Computed values

cubic O<sub>3</sub>SrTi (#221), lanthanum on the titanium site (La<sub>Ti</sub>); DFT-r2SCAN; Bader charge of the La atom in charge state +1: 2.04 e; Bader charge of the La atom in charge state -1: 2.04 e
Mo(NH)F<sub>2</sub>* dissociation to MoNF<sub>2</sub>* and H* on the Mo/N termination of β-Mo<sub>2</sub>N(001); optB88-vdW//rev-vdW-DF2 (remark: the same calculation in rev-vdW-DF2 missed its lab check; the barrier may be too low, as DFT didn't follow the whole path); activation energy from the adsorbed reactant: 1.14 eV
polar tetragonal (P4mm) PbTiO<sub>3</sub>(001) slab between the (001) faces of two short-circuited platinum electrodes, 21 cation planes thick, ending in TiO2, fcc Pt strained to fit the film, abrupt single-domain model; PBEsol on r2SCAN+rVV10 geometries (remark: the same calculation in HSE06 missed its lab check; a band edge may be pinned at the Fermi level); electron barrier Φ<sub>e</sub> at the interface with negative bound polarization charge: 0.70 eV; electron SBH at the interface on the head side of the polarization vector: 0.25 eV; Φ<sub>p</sub> (P pointing away from the interface): 0.99 eV; hole injection barrier at the electrode to which the polarization points: 1.44 eV
Si<sub>2</sub>Ti (#70), freestanding 1.49-nm-thick (001)-oriented thin film, 7-atomic-layer slab, current in the [1-10] direction at 300 K, axes chosen so that a < b < c; DFT-r2SCAN (remark: not checked against measurements); width-normalized ballistic conductance at ΔE<sub>F</sub> = -0.2 eV: 8.58 G₀/nm; width-normalized ballistic conductance at ΔE<sub>F</sub> = -0.1 eV: 7.18 G₀/nm; width-normalized ballistic conductance at ΔE<sub>F</sub> = +0.1 eV: 7.55 G₀/nm; width-normalized ballistic conductance at ΔE<sub>F</sub> = +0.2 eV: 9.99 G₀/nm
the gas-phase reaction Se(OEt)2 → Se(OH)(OEt) + C2H4; r2SCAN-D4//PBE0-D3(BJ) (remark: not checked against measurements); Δ‡H at 298 K (one step): 211.8 kJ mol⁻¹
gas-phase reaction GeCl(OiPr)3 → GeCl(OiPr)2 + OiPr; ωB97M-V//PBE0-D3(BJ) (remark: not checked against measurements); reaction enthalpy for bond cleavage at 298 K: 377.1 kJ mol⁻¹; Δ<sub>r</sub>G (298 K, 1 bar): 314 kJ mol⁻¹; Δ<sub>r</sub>G (500 K, 1 bar): 269 kJ mol⁻¹; Δ<sub>r</sub>G (700 K, 1 bar): 224 kJ mol⁻¹
L12 NbRu<sub>3</sub> (#221), at the r2SCAN equilibrium geometry; r2SCAN + Boltzmann transport with a constant mean free path (remark: this method missed its lab check); 1/(e·abs(mean R<sub>H</sub>)) at 295 K: 7.98 ×10²² cm⁻³; Hall mobility at 295 K divided by the mean free path in nm: 1.61 cm² V⁻¹ s⁻¹
surface reaction CH<sub>3</sub>C(CH<sub>2</sub>)(CH<sub>3</sub>)N_ads → CH<sub>3</sub>C(CH<sub>2</sub>)CH<sub>3</sub>_ads + N_ads on single-crystal Mo(110); harmonic transition-state theory on r2SCAN+rVV10//rev-vdW-DF2 (remark: the same calculation in rev-vdW-DF2 missed its lab check on barriers); log10 of the forward rate constant in s⁻¹ at 200 °C: 6.7; log10 of the forward rate constant in s⁻¹ at 300 °C: 7.9; log10 of the forward rate constant in s⁻¹ at 400 °C: 8.7; log10 of the site-normalized backward rate constant in s⁻¹ at unit coverages, 300 °C: 2.8
adsorbate-free Ru(0001), C atom (bonded to 3 H and N; one of 6 alike) of intact adsorbed SiH(NMe2)3, coverage = 0.99/nm2; r2SCAN ΔSCF on r2SCAN+rVV10 geometries (remark: not checked against measurements; at best metastable, as a reacted form is lower); shift in carbon 1s binding energy from that of carbon bonded to 3 H and N in tris(dimethylamino)silane vapour, on adding the work function of the surface without the adsorbate: -0.20 eV; initial-state part of the C 1s shift (relative to C bonded to 3 H and N in gaseous SiH(NMe2)3, after adding the adsorbate-free surface's work function): 2.13 eV; final-state (screening) part of the C 1s shift (relative to C bonded to 3 H and N in gaseous SiH(NMe2)3, after adding the adsorbate-free surface's work function): -2.33 eV
the gas-phase abstraction Cu(iPr-amd) + CH3 → Cu(CH3CH(CH3)NC(CH2)NCH(CH3)CH3) + CH4, iPr-amd: N,N'-diisopropylacetamidinate; transition-state theory with Eckart tunneling on ωB97M-V//ωB97X-D3(BJ) (remark: not checked against measurements); log10 of the fraction of collisions leading to reaction at 100 °C (high-pressure limit): -9.4; log10 of the fraction of collisions leading to reaction at 200 °C (high-pressure limit): -8.6; log10 of the fraction of collisions leading to reaction at 300 °C (high-pressure limit): -8.0; log10 of the fraction of collisions leading to reaction at 400 °C (high-pressure limit): -7.5
two H trapped at one O vacancy in amorphous In–Zn–O with an In:Zn cation ratio of 1:2; DFT-HSE06 (remark: a learned potential made the glass; not checked against measurements; the RPA puts such levels lower in energy); standard deviation over sites of the Fermi level at which charge states +2 and 0 have equal formation energy: 0.17 eV; σ[ε(+2/0)] over sites, any downhill hops included for each charge state: 0.17 eV
a-Al<sub>2</sub>O<sub>3</sub> with a surface OH coverage of 7.2 per nm², reaction O-H* + MoOCl4 → O-MoOCl3* + HCl at a full inhibitor layer of ethanol (bound by EtOH + OH* → C2H5O* + H2O; 5.4 per nm²), less one molecule per cell,, A = 1.11 nm², P = 10 Pa; transition-state theory on optB88-vdW//r2SCAN+rVV10 (remark: not checked against measurements; from a constrained structure, not a true saddle; one patch of a glass that a learned potential made; the slab has a lower form; with estimated vibrations); log10 of the net rate per site in s⁻¹ at 250 °C, for this reaction in the absence of competing ones: -10.0; log10 of the net rate per site in s⁻¹ at 400 °C, for this reaction in the absence of competing ones: -7.9; log10 of the net rate per site in s⁻¹ at 550 °C, for this reaction in the absence of competing ones: -6.5
oxygen-vacancy–chlorine complex near the amorphous SiO<sub>2</sub>/amorphous InGaZnO<sub>4</sub> interface (model no. 2), z = 6.6 Å into amorphous InGaZnO<sub>4</sub>, with z = 0 at interface 1; HISS (remark: one site in one model; a nearby site is lower; a lower state of another sort isn't counted; a lower structure may be missing; not checked against measurements); energy change on passivation, atoms exchanged with Cl<sub>2</sub> molecules, Fermi level at midgap of amorphous InGaZnO<sub>4</sub> (negative if exothermic): -1.93 eV; reaction energy of passivation by HCl with release of 1/2 H<sub>2</sub>, Fermi level at midgap of amorphous InGaZnO<sub>4</sub> (negative = exothermic): -0.91 eV
amorphous SiO2 with 4.1 OH per nm², etch step (*O)3Si(OH) + HF(g) + HF(g) → (*O)3SiF + HF(g) + H2O(g) (HF replacing OH, with a second HF as the proton's relay), at a site where one Si atom starts bonded to O at 1.60, O at 1.63, O at 1.64, O at 1.64 Å, 1.45 nm² cell; RPBE//r2SCAN+rVV10 (remark: r2SCAN+rVV10 missed its lab check on barriers; one patch of a glass that a learned potential made; one site of one small amorphous model; the surface is metastable, as it has a lower form); energy barrier from the adsorbed state: 0.97 eV; transition-state energy relative to the separated reactants: 0.28 eV; reverse barrier height referenced to the adsorbed products: 1.39 eV; effective activation energy E<sub>a</sub>,eff (largest uphill climb from any state to a later one, desorption included): 0.97 eV
gas-phase DEA with rearrangement of the fragment anion (e⁻ + W(CO)(PH<sub>3</sub>) → W(PH<sub>3</sub>)⁻ + CO); PBE0-D3(BJ)//ωB97X-D3(BJ) (remark: not checked against measurements); thermochemical threshold E<sub>th</sub>(0 K): -0.03 eV
3C-CSi (#216), vanadium on the carbon site, charge state +3, off-site V (interstitial–vacancy-like), free-carrier scattering neglected, defect concentration 1×10²⁰ cm⁻³; PBEsol (partly with r2SCAN force constants) + T-matrix and Boltzmann transport (remark: the same calculation in r2SCAN missed its lab check on dopants that give free carriers; may not be converged in the phonon mesh); LTC at 300 K with the defect modelled solely by its mass difference ΔM: 274 W/mK
BN (#216), ruthenium on the boron site (Ru<sub>B</sub>); DD-RSH-CAM; minimum stable charge state: -2 e
clean RuAl(110), surface Ru atom (bonded to H, 6 Al and 4 Ru; level with the adsorbate-free surface's top heavy atom; one of 2 alike) beside reacted B2H6 (split into B2H4 (on Ru) and 2 × H (on Ru)), coverage = 1.00/nm2; RPBE ΔSCF on r2SCAN+rVV10 geometries (remark: its lab check passed, but had no case like this; other products may be lower); ΔE<sub>B</sub>(Ru 3d5/2) relative to the substrate line: -0.08 eV
the gas-phase ion-pair formation e⁻ + GaMe3(PMe3) → GaMe3⁻ + PMe3⁺ + e⁻; PBE0-D3(BJ)//ωB97X-D3(BJ) (remark: not checked against measurements); thermochemical threshold E<sub>th</sub>(0 K): 8.53 eV
supported Cu_2 cluster on NH<sub>2</sub>- and NH-covered β-Si<sub>3</sub>N<sub>4</sub>(10-10) (4.5 and 4.5 per nm², respectively), unreacted on the surface; rev-vdW-DF2 (remark: the same calculation in r2SCAN+rVV10 missed its lab check; may include a change of the surface itself; an atom lies within the surface); energy of the heaped or upright form less the flat-lying form: 0.19 eV
isolated neutral Co–Sb diatomic system, lowest-energy spin-unrestricted solution found; scalar-relativistic MP2 (remark: unlike r2SCAN's); net number of unpaired electrons at 1.3 Å: 0.00; net number of unpaired electrons at 1.4 Å: 0.00; net number of unpaired electrons at 1.6 Å: 0.00; net number of unpaired electrons at 1.8 Å: 0.00; net number of unpaired electrons at 2 Å: 4
alpha-GaN, complex of lithium on the gallium site and an interstitial hydrogen atom (Li<sub>Ga</sub>–H<sub>i</sub>), M<sub>tot</sub> = 1 μ_B at q = 0, M<sub>tot</sub> = 0 μ_B at q = -1; DFT-HSE06 (remark: such barriers missed their lab check, and real ones can be far lower); classical barrier for electron capture at charge state 0 (configuration-coordinate diagram): 1.20 eV
gaseous CrI, name: chromium monoiodide; ωB97M-V without VV10//ωB97X-D3(BJ) (remark: not checked against measurements); mean static electronic polarizability volume α′: 11.6 Å3
elementary step CH<sub>3</sub>NH* + * → CH<sub>2</sub>NH* + H* on Al<sub>3</sub>Ti(110) with Al termination; harmonic transition-state theory on rev-vdW-DF2 (remark: this method missed its lab check on barriers); log10 of the forward rate constant in s⁻¹ at 200 °C: -1.1; log10 of the forward rate constant in s⁻¹ at 300 °C: 1.3; log10 of the forward rate constant in s⁻¹ at 400 °C: 2.9; log10 of the site-normalized backward rate constant in s⁻¹ at unit coverages, 300 °C: 8.0
gaseous AuCl3, name: gold trichloride; CCSD(T)//ωB97X-D3(BJ) (remark: not checked against measurements); vertical IP: 10.94 eV; adiabatic IP (cation undergoes rearrangement): 10.06 eV; vertical EA: 4.13 eV; adiabatic electron affinity: 4.48 eV; vertical detachment energy of the anion: 4.76 eV
RhCl adsorbed on Rh(111) with an O precoverage of 9.9 nm⁻², lateral cell area: 1.01 nm²; rev-vdW-DF2 (remark: the layer rearranges into a higher form than its reference, and a lower one may exist; the search may have missed a lower arrangement of the layer); net atoms-in-molecules (AIM) charge of the adsorbate: 0.17 e; ΔΦ (after minus before adsorption): -0.48 eV; ω<sub>max</sub> of the adsorbate (harmonic): 283 1/cm
4-atom Ag cluster on the bare MgO(100) surface, most stable flat-lying geometry; r2SCAN+rVV10; shortest Ag-Ag distance in the cluster: 2.63 Å; shortest distance to a surface O atom: 2.41 Å; q<sub>B</sub>(cluster): -0.23 e; net Hirshfeld spin moment of the cluster: 0.0 μ_B; cluster–support adhesion energy, E<sub>adh</sub> (gas-phase cluster fixed in the adsorbed geometry as reference, positive for binding): 1.89 eV
gaseous Zn(CF3), name: (trifluoromethyl)zinc; binary-encounter-Bethe (BEB) theory on Hartree-Fock orbitals with an ωB97M-V threshold (remark: not checked against measurements); Maxwellian electron-impact ionization rate coefficient at T<sub>e</sub> = 2 eV: 2.1e-16 m³/s; Maxwellian electron-impact ionization rate coefficient at T<sub>e</sub> = 3 eV: 1.3e-15 m³/s; Maxwellian electron-impact ionization rate coefficient at T<sub>e</sub> = 5 eV: 7.2e-15 m³/s; Maxwellian electron-impact ionization rate coefficient at T<sub>e</sub> = 10 eV: 3.8e-14 m³/s
gaseous AlH2(NEt2), name: (diethylamido)dihydridoaluminium; ωB97M-V without VV10//ωB97X-D3(BJ); net dipole moment: 1.15 D
hexagonal wurtzite AlN with a cation-site Mg fraction of 2.08% and an anion-site O fraction of 2.08%, cell and ions relaxed to zero stress, single Al<sub>47</sub>MgN<sub>47</sub>O SQS cell; DFT (LDA) (remark: the same calculation in r2SCAN+rVV10 missed its lab check); square of the thickness-mode electromechanical coupling factor k<sub>t</sub>: 8.3 %
bare a-InGaZnO<sub>4</sub>, surface Zn atom (bonded to 3 O, and to N of the adsorbate; 1.5 Å below the adsorbate-free surface's top heavy atom) beside intact adsorbed SiMe3(NMe2), coverage = 0.86/nm2; PBEsol ΔSCF on r2SCAN+rVV10 geometries (remark: its lab check passed, but had no case like this; one small patch, and a learned potential made the glass); ΔE<sub>B</sub>(Zn 2p3/2) relative to the substrate line: 0.19 eV
P substituting for Si at the coincidence interface of tetragonal MoSi2(110) with Si-terminated 3C-SiC(111), 1 solute per 0.71 nm², 4:9 surface unit cell match, twist angle 0.1°, SiC strain -2% and -2.3%; RPBE (remark: not checked against measurements; an idealized interface, with no sites tried inside the SiC); minimum segregation energy over all sites, relative to a substitutional site in bulk MoSi<sub>2</sub> (negative if bound): -0.64 eV